DFT results

orthorhombic Pca2_1 ZrO2 with Gd and Ge on 12.5% and 6.25% of the cation sites and compensating V_O on 3.12% of the O sites, mechanically free, single Zr26Gd4Ge2O62 SQS, monodomain, long axis as 1, polarization as 3, sign of P taken from the fluorite reference / r2SCAN (remark: not checked against measurements; the polar phase is strongly distorted; functionals disagree widely) / piezoelectric tensor component d33 -2.2 pm/V / d33,f (clamped film, along c) -1.56 pm/V
cyclo-C(CH2)CHCHCHCH adsorbed on Ru(0001) / RPBE//rev-vdW-DF2 (remark: the same calculation in rev-vdW-DF2 missed its lab check on binding energies) / harmonic ΔG_ads at 200 °C, 10 Pa -0.66 eV / harmonic ΔG_ads at 300 °C, 10 Pa -0.38 eV / harmonic ΔG_ads at 400 °C, 10 Pa -0.09 eV
low-density a-InGaZnO4 model with ρ = 4.75 g·cm⁻³, O atom (bonded to 1 In and 2 Ga; 2.90 Å from the defect) at an O vacancy (charge 0; the missing O was bonded to 1 In, 2 Ga and 1 Zn; nearest metals Ga at 1.6 Å, In at 2.1 Å, Ga at 2.2 Å, Zn at 2.5 Å and Ga at 2.9 Å) / HSE06 on r2SCAN geometries (remark: such values missed their lab check; a learned potential made the glass) / NQCC C_Q for ¹⁷O 5.87 MHz
Y5Ge3 [P6_3/mcm], cell and coordinates from the r²SCAN meta-GGA / PBEsol + Boltzmann transport with a constant mean free path (remark: not checked against measurements) / [ρ(B) − ρ(0)]/ρ(0) (orbital, B ⊥ J, mean of three axes, Bλ = 100 T nm) 1.9 % / [ρ(B) − ρ(0)]/ρ(0) (orbital, B ⊥ J, mean of three axes, Bλ = 1000 T nm) 38 % / relative resistivity change from orbital motion in a longitudinal magnetic field, averaged over three axes at Bℓ = 100 T nm 0.74 % / relative resistivity change from orbital motion in a longitudinal magnetic field, averaged over three axes at Bℓ = 1000 T nm 11 %
Si [Fd-3m], Fe_i at the (111) ESF, charge state 0 / HSE06 on r2SCAN geometries (VASP) (remark: not checked against measurements) / segregation energy at the most favorable site in or next to the fault (negative if bound) 0.110 eV
MoN [Pnma], interstitial titanium (Ti_i) diffusion, b < c < a / HSE06 on r2SCAN geometries (remark: not checked against measurements; the perfect host can distort, which makes this less sure; a hybrid on so coarse a k-mesh is unreliable in a metal) / migration energy along [100] 1.89 eV
gaseous CF2C / ωB97M-V//ωB97X-D3(BJ) (remark: not checked against measurements) / IE_ad 10.71 eV
aqueous [Sr(C2H6O7P2)(H2O)5], square antiprismatic, singlet, ligand bound by 1 alcohol OH and 2 phosphoryl O, protonated at coordinated alcohol O and phosphoryl O ×2; ligand, in any protonation state: 1-hydroxyethane-1,1-diphosphonate / ωB97M-V/SMD//B3LYP-D4 with 12 explicit outer waters / total IAO charge on the outer water molecules 0.14 e
vacuum-separated HfO2 (010) slab containing 6 cation planes and constructed from the non-centrosymmetric orthorhombic structure (space group Pca2_1), c as the polar axis, uptake of 2 HCl per surface in a 26 Å² cell / r2SCAN on r2SCAN+rVV10 geometries (remark: not checked against measurements) / surface energy σ (mean of both faces, relative to the crystal and free HCl at 0 K) -0.21 J/m2 / E_rel w.r.t. monoclinic P21/c bulk and HCl(g) at 0 K 2.8 meV per cation / ΔE_bulk of the parent phase relative to the m-phase (P21/c) 61.7 meV per cation / binding energy per adsorbed HCl relative to the pristine film (negative for favorable binding) -1.885 eV
amorphous SiO2 with 4.1 OH/nm², reaction O-[C4H12NSi]* + MoF6 → O-MoF5* + [C4H12NSi]F at a full inhibitor layer of bis(dimethylamino)dimethylsilane (bound by SiMe2(NMe2)2 + H* → SiC4H12N* + C2H7N; 2.1 per nm²), less one molecule per cell,, lateral cell area: 1.45 nm² / optB88-vdW//r2SCAN+rVV10 (remark: not checked against measurements; one patch of a glass that a learned potential made; the reference layer relaxed to a lower form; the slab has a lower form) / reaction energy to the adsorbed products, relative to the separated reactants -0.03 eV / E(separated products) − E(separated reactants) 0.07 eV
scandium-doped Hf0.5Zr0.5O2 in the polar Pca2_1 phase, Sc on 6.25% of cation sites with compensating V_O on 1.56% of O sites, (111) thin film under -3% biaxial strain, one quasirandom Hf15Zr15Sc2O63 supercell / r2SCAN+rVV10 / average Z*_Born(Sc) 3.94 e / average Z*_Born(Hf) 5.21 e / average Z*_Born(Zr) 5.31 e / average Z*_Born(O) -2.63 e
RhIn3 [P42/mnm], r2SCAN structure / HSE06 + Boltzmann transport with a constant mean free path (remark: the same calculation in r2SCAN missed its lab check) / effective carrier density derived from the magnitude of the averaged Hall coefficient at 295 K 2.82 ×10²² cm⁻³ / μH/λ at 295 K (mean free path λ in nm) 0.524 cm² V⁻¹ s⁻¹
rutile GeO2, ruthenium incorporated on the germanium sublattice, most stable geometry for each charge state / DD-r2SCAN (remark: the supercell may bias an open shell's anisotropy; not checked against measurements) / minimum eigenvalue of the elastic dipole tensor P(q = +1), electron chemical potential at the VBM (positive for a defect that expands the host) 4.8 eV / intermediate principal value of the force dipole tensor (elastic dipole, positive for dilation of the crystal) in the +1 charge state, EF at the valence band top 8.8 eV / most positive principal value of the elastic dipole tensor for charge state +1, Fermi level pinned at the VBM (positive for an expansive defect) 10.3 eV
SiClI2* on ScSi(010) (Sc/Si termination, cell with c < a < b) / rev-vdW-DF2 (remark: the program warned about an electronic state) / net QTAIM charge on the adsorbate -1.06 e / adsorption-induced work function change at a coverage of one adsorbate per 1.16 nm² 1.07 eV / highest harmonic vibrational frequency of the adsorbate 435 cm-1
MoP [P-6m2], suspended (0001)-oriented film, 0.8 nm in thickness,, conduction along [11-20] at 300 K, ordered array of 5.5 nitrogen adatoms per nm² on the upper face of 5 atomic layers ending in molybdenum on both sides / PBEsol + non-self-consistent spin-orbit coupling on rescaled r2SCAN geometries (remark: not checked against measurements) / ballistic conductance divided by width (Gb/W) 4.37 G₀/nm / area-normalized ballistic conductance 0.429 ×10¹⁵ S/m² / per-area ballistic conductance ratio (G/A)/(G/A)_bulk 0.684 / conductivity relative to bulk at the same constant relaxation time 0.251
substitutional Al at the Ti site in an amorphous HfO2 stack between TiN(001) electrodes with 5.2 extra O/nm², 0.9 Å from the outermost electrode layer at interface 1, site with 5 N + 1 O nearest neighbours, areal density 8.6×10¹³ cm⁻² / LAK (remark: one site in one model; the defect moves or rebonds away from this site; includes another atom's leaving its site) / net atomic charge of Al from Bader analysis 2.55 e
Co(CH2CCH2)/Co(0001) / rev-vdW-DF2 (remark: this method missed its lab check) / formation energy, ΔE_form, using solid Co, CH4 gas and H2 gas as references 3.69 eV
AsEt3 adsorbed on hydroxylated α-Al2O3(0001), with 15.3 bridging OH per nm², molecular adsorbate, areal density 0.73 nm⁻² / r2SCAN+rVV10 (remark: not checked against measurements) / electronic adsorption energy ΔE_ads, exothermic negative -0.72 eV
gas-phase ion-pair dissociation e⁻ + AsCl2(SH) → AsCl(SH)⁺ + Cl⁻ + e⁻ / PBE0-D3(BJ)//ωB97X-D3(BJ) (remark: not checked against measurements) / 0 K thermochemical threshold energy 7.61 eV
gaseous BiF2, name: bismuth difluoride / ωB97M-V//ωB97X-D3(BJ) (remark: not checked against measurements; a ground state's spin is unsure) / adiabatic electron affinity (EA_a) 1.76 eV / vertical detachment energy (VDE) of the anion 2.86 eV
CH3CH(CH3)OH* dissociation to CH3CH(CH3)O* + H* at the (111) surface of copper / harmonic transition-state theory on RPBE//rev-vdW-DF2 (remark: the reactant is unbound in this method, so this means little) / log10(kf/s⁻¹) at 200 °C 0.6 / log10(kf/s⁻¹) at 300 °C 2.7 / log10(kf/s⁻¹) at 400 °C 4.3
defect complex of an oxygen vacancy and an added sulfur atom near the a-SiO2/a-InGaZnO4 heterointerface, depth in a-InGaZnO4 = 0.8 Å, relative to interface 1 / HSE06 (remark: one site in one model) / total spin magnetization in charge state +2 0.00 μB / distance from the S atom to its nearest bonded neighbor, O, in the +2 charge state 1.68 Å / IAO partial charge on S (charge state +2) 0.19 e
In3AlAs4 [P-43m], Cr on Al's site, an ordered alloy, in the growth that favours it most, with chemical potentials relative to the elements of -0.08 eV for Cr and -0.49 eV for Al / r2SCAN+rVV10 with HSE06 band edges (remark: not checked against measurements) / E_form at the VBM (q = +1) 0.97 eV / E_form at the VBM (q = 0) 1.39 eV / E_form at the VBM (q = -1) 2.28 eV / E_form at the VBM (q = -2) 3.76 eV / formation energy with the Fermi level at midgap 1.39 eV
gaseous Sr(C5Me5)⁺, singlet, cation of: (pentamethylcyclopentadienyl)strontium / ωB97X-D3(BJ) / Sr–C distance (center to ligand) 2.617 Å
2×1 reconstruction of the clean Ge(001) surface, reaction SiH4(g) → SiH3* + H* (dissociative adsorption; SiH3 goes to the Sn atom and H to the Ge atom) at neighbouring atoms of two dimers in one row (bare Ge and bare Sn), 2.56 nm² slab cell / RPBE//r2SCAN+rVV10 (remark: not checked against measurements) / precursor-state adsorption energy before reaction (negative = bound) 0.24 eV / reaction energy from separated reactants to product -0.33 eV
the reaction CF3CO* → CCF3* + O* on Ir(111) / harmonic transition-state theory on rev-vdW-DF2 (remark: this method missed its lab check on barriers) / log10(kf/s⁻¹) at 200 °C -1.5 / log10(kf/s⁻¹) at 300 °C 1.0 / log10(kf/s⁻¹) at 400 °C 2.8 / log10 of the reverse rate coefficient in s⁻¹ per surface site at 300 °C, for unit coverages of the reacting species -3.1
surface reaction CH3CCH(ads) + O(ads) → CH2CCH(ads) + OH(ads) on Mo(110) / harmonic transition-state theory on rev-vdW-DF2 (remark: this method missed its lab check on barriers) / 200 °C forward rate constant per site at unit coverages, log10(k/s⁻¹) -4.1 / 300 °C forward rate constant per site at unit coverages, log10(k/s⁻¹) -1.2 / 400 °C forward rate constant per site at unit coverages, log10(k/s⁻¹) 0.9 / log10 of the reverse rate coefficient in s⁻¹ per surface site at 300 °C, for unit coverages of the reacting species 9.4
CdTe [F-43m], interstitial Li at the intrinsic stacking fault on (111), charge +1 / r2SCAN (remark: not checked against measurements) / minimum segregation energy over sites in the planar fault, for the side of the polar fault on which the defect has the lower energy, negative if bound to the fault 0.129 eV / minimum segregation energy over sites near the planar fault, for the side of the polar fault on which the defect has the lower energy, negative if bound to the fault 0.004 eV
Zn,O-codoped wurtzite GaN with 8.33% of the cation sites occupied by Zn and 8.33% of the anion sites by O, no applied stress, one SQS realization with cell contents Ga44Zn4N44O4, uniformly poled (one domain) / HSE06 (remark: the same calculation in r2SCAN+rVV10 missed its lab check) / piezoelectric tensor component d33 2.8 pm/V / piezoelectric tensor component d31 -1.4 pm/V / piezoelectric tensor component d15 -3.1 pm/V / d33,f (clamped film, along c) 2.08 pm/V
amorphous phase of In-Ga-Zn-O with 3:2:1 cation stoichiometry, Zn atom (bonded to 6 O; to 4 O without the defect; 2.52 Å from the defect) at interstitial H (charge -1; as a hydroxyl; nearest metals Ga at 2.3 Å, Zn at 2.5 Å, Ga at 2.6 Å, In at 2.8 Å and In at 2.8 Å) / r2SCAN (remark: not checked against measurements; a learned potential made the glass; metals trap two of the electrons, and in HSE06 such forms are almost never as stable as charge +1; includes a lasting rearrangement of the glass; without the cell's charged background, about 0.2 eV higher per unit of positive charge; with the core hole its sign may differ) / Zn 1s binding energy shift in the initial-state approximation, relative to the Zn mean in the pristine film -0.04 eV / defect-induced initial-state shift in the Zn 1s binding energy of the same atom -0.40 eV
amorphous phase of In-Ga-Zn-O with 2:2:1 cation stoichiometry, In atom (bonded to 6 O; 2.87 Å from the defect) at interstitial H (charge -1; as a hydroxyl; nearest metals Ga at 2.3 Å, In at 2.5 Å, In at 2.7 Å, In at 2.9 Å and Zn at 3.2 Å) / LAK on r2SCAN geometries (remark: such values missed their lab check, which had only other elements; a learned potential made the glass; metals trap two of the electrons, and in HSE06 such forms are almost never as stable as charge +1) / ¹¹⁵In NQCC (C_Q) 150 MHz
free-standing (001)-cut slab of Pbca TiO2 (brookite) containing 6 layers of metal atoms, indexed with a = 9.2 Å, b = 5.4 Å, c = 5.1 Å, coverage of 3 H2O per 50 Å² on each surface / r2SCAN+rVV10 (remark: not checked against measurements) / average bond length of 2-fold coordinated surface O 1.83 Å / average net atomic charge (Bader) of surface oxygen with 2 cation neighbors -1.09 e / average bond length of 3-fold coordinated surface O 1.96 Å / average net atomic charge (Bader) of surface oxygen with 3 cation neighbors -1.18 e / ⟨dM–OH⟩ for 1-coordinate surface OH 1.88 Å / average Bader charge on surface OH species coordinated to 1 metal atom -0.59 e